First-principles data

- amorphous SiO2 with 4.1 OH per nm², C atom (in a molecule with no bond to the surface; bonded to 3 C) of intact adsorbed benzaldehyde, coverage 0.69 per nm²: r2SCAN ΔSCF on r2SCAN+rVV10 geometries (remark: not checked against measurements; one small patch, and a learned potential made the glass; the surface is metastable, as it has a lower form; at best metastable, as a reacted form is lower) core-level C 1s binding-energy shift (relative to C bonded to 3 C in gaseous benzaldehyde) -0.05 eV, initial-state part of the C 1s shift (relative to C bonded to 3 C in gaseous benzaldehyde) 0.64 eV, final-state (screening) part of the C 1s shift (relative to C bonded to 3 C in gaseous benzaldehyde) -0.69 eV
- half-monolayer (2×1) phase of O in triply coordinated sites on Mo(110), C atom (bonded to H, C and N; one of 2 alike) of intact adsorbed imidazole, adsorbate coverage of 0.89 per nm²: PBEsol ΔSCF on r2SCAN+rVV10 geometries (remark: not checked against measurements; at best metastable, as a reacted form is lower) core-level C 1s binding-energy shift (relative to C bonded to H, C and N in gaseous imidazole, 1.37 and 1.37 Å from its heavy neighbours, after adding the adsorbate-free surface's work function) -0.20 eV
- bare Ru(0001), C atom (bonded to 2 C and S, and to Ru of the surface) of intact adsorbed PhSH, coverage 0.99 per nm²: PBEsol ΔSCF on r2SCAN+rVV10 geometries (remark: not checked against measurements; at best metastable, as a reacted form is lower) core-level C 1s binding-energy shift (relative to C bonded to 2 C and S in gaseous PhSH, after adding the adsorbate-free surface's work function) -0.94 eV
- hydroxylated α-Al₂O₃(0001) surface with 15.3 bridging OH groups per nm², C atom (bonded to 3 H and C; one of 2 alike) of intact adsorbed ZnEt2, adsorbate coverage of 0.73 per nm²: PBEsol ΔSCF on r2SCAN+rVV10 geometries (remark: not checked against measurements) core-level C 1s binding-energy shift (relative to C bonded to 3 H and C in gaseous ZnEt2) -1.48 eV
- hydroxylated (1̄11) surface of monoclinic HfO₂ with 2.3 terminal and 2.3 bridging OH groups per nm², C atom (bonded to 3 H and In, and to Hf of the surface) of intact adsorbed InMe3, adsorbate coverage of 0.76 per nm²: PBEsol ΔSCF on r2SCAN+rVV10 geometries (remark: not checked against measurements) C 1s core-level shift (CLS) referenced to C with 3 H and one In as bonded neighbors in the free TMIn molecule -0.94 eV
- diamond cubic Si (Fd3̄m), complex of O in an interstitial position and C in an interstitial position, charge 0, atom: C with 3 Si at 1.76 to 1.78 Å, part of the defect: HSE06 ΔSCF on r2SCAN geometries (remark: such values missed their lab check; one k-point can split like atoms by about 0.3 eV) ΔE_B(C 1s) relative to C_Si (q = 0) -2.86 eV
- clean RuAl(110), C atom (in CH3; bonded to 3 H, and to 2 Ru of the surface) of reacted SiMe3(NHSiMe3) (split into C5H16NSi2 (on Ru) and CH3 (on Ru)), adsorbate coverage of 1.00 per nm²: r2SCAN ΔSCF on r2SCAN+rVV10 geometries (remark: not checked against measurements; other products may be lower) core-level C 1s binding-energy shift (relative to C bonded to 3 H and Si in gaseous SiMe3(NHSiMe3), after adding the adsorbate-free surface's work function) -1.04 eV, initial-state part of the C 1s shift (relative to C bonded to 3 H and Si in gaseous SiMe3(NHSiMe3), after adding the adsorbate-free surface's work function) 2.13 eV, final-state (screening) part of the C 1s shift (relative to C bonded to 3 H and Si in gaseous SiMe3(NHSiMe3), after adding the adsorbate-free surface's work function) -3.17 eV
- SiO2 on the polar faces of 4H-SiC (model 4), C atom (bonded to 1 F at 1.39 Å and 3 C at 1.63 Å; bonded to the added F; 0.9 Å into the 4H-SiC from the interface at the Si face (0001) of 4H-SiC) at a C dangling bond (backed by three C, a C on a Si site of the top layer) with added F (charge 0; 0.2 Å into the 4H-SiC from the interface at the Si face (0001) of 4H-SiC) in a stack: HSE06 ΔSCF (remark: atoms' shifts narrowly missed their lab check; one small model of the interface) ΔE_B(C 1s) relative to the mean E_B inside the 4H-SiC without the defect 4.94 eV
- bare (001) surface of C54-TiSi₂, C atom (bonded to 3 H and C) of intact adsorbed EtCOOH, adsorbate coverage of 0.64 per nm²: RPBE ΔSCF on r2SCAN+rVV10 geometries (remark: not checked against measurements; the thin slab distorts; the surface is metastable, as it has a lower form; a bond of the surface opens) C 1s binding energy plus adsorbate-free surface work function, minus the 1s binding energy of C bonded to 3 H and C in gaseous propionic acid -1.84 eV
- hydroxylated (1̄11) surface of monoclinic ZrO₂ with 4.5 bridging OH groups per nm², C atom (in C2H5S; bonded to 3 H and C) of reacted EtSH (split into C2H5S (on Zr) and H (on O)), adsorbate coverage of 0.75 per nm²: HSE06 ΔSCF on r2SCAN+rVV10 geometries (remark: not checked against measurements; other products may be lower) C 1s binding energy shift relative to C bonded to 3 H and C in gas-phase ethanethiol -1.60 eV
- (0001)-oriented β-Si₃N₄ with surface concentrations of 6.0 × 10¹⁴ NH₂/cm² and 6.0 × 10¹⁴ NH/cm², C atom (in C10H14IrO4; bonded to H and 2 C; one of 2 alike) of the adsorbed product of the step N-H* + Ir(acac)3 → N-Ir(acac)2* + Hacac, adsorbate coverage of 0.67 per nm²: r2SCAN ΔSCF on r2SCAN+rVV10 geometries (remark: not checked against measurements; the product may have lower forms; less sure, as electrons probably drifted into a level that the hole pulls down) core-level C 1s binding-energy shift (relative to C bonded to H and 2 C in gaseous Ir(acac)3) -0.71 eV, final-state (screening) part of the C 1s shift (relative to C bonded to H and 2 C in gaseous Ir(acac)3) -0.79 eV
- bare amorphous InGaZnO4, C atom (in CH3Zn; bonded to 3 H and Zn) of reacted ZnMe2 (split into CH3Zn (on O) and CH3 (on In)), coverage 0.86 per nm²: HSE06 ΔSCF on r2SCAN+rVV10 geometries (remark: not checked against measurements; one small patch, and a learned potential made the glass; other products may be lower) core-level C 1s binding-energy shift (relative to C bonded to 3 H and Zn in gaseous ZnMe2) -0.76 eV
- Ir(111), with a quarter layer of O in fcc hollows (2×2), C atom (bonded to 2 H and 2 C; 4.1 Å above the adsorbate-free surface's top heavy atom) of intact adsorbed Ru(EtCp)2, coverage 0.98 per nm²: PBEsol ΔSCF on r2SCAN+rVV10 geometries (remark: not checked against measurements; partly dissociated, with a bond stretched by over 18%; the hole is probably overscreened in this small cell; a charge-transfer final state, so the main line may lie higher) core-level C 1s binding-energy shift (relative to C bonded to 2 H and 2 C in gaseous Ru(EtCp)2, after adding the adsorbate-free surface's work function) 1.09 eV
- bare Cu(111) slab, C atom (bonded to 2 H and C, and to Cu of the surface; one of 2 alike) of intact adsorbed C2H4, adsorbate coverage of 1.14 per nm²: RPBE ΔSCF on r2SCAN+rVV10 geometries (remark: not checked against measurements) vacuum-referenced C 1s binding-energy shift (work function of the adsorbate-free surface added) vs. gas-phase C₂H₄ (C bonded to 2 H and C) -2.21 eV
- bare W(110) slab, C atom (bonded to 3 C and Ru; one of 3 alike) of intact adsorbed (2,4-dimethylpentadienyl)(ethylcyclopentadienyl)ruthenium, adsorbate coverage of 0.88 per nm²: RPBE ΔSCF on r2SCAN+rVV10 geometries (remark: not checked against measurements; partly dissociated, with a bond stretched by over 18%) core-level C 1s binding-energy shift (relative to C bonded to 3 C and Ru in gaseous Ru(EtCp)(dmpd), 1.43, 1.43, 1.50 and 2.15 Å from its heavy neighbours, after adding the adsorbate-free surface's work function) -0.50 eV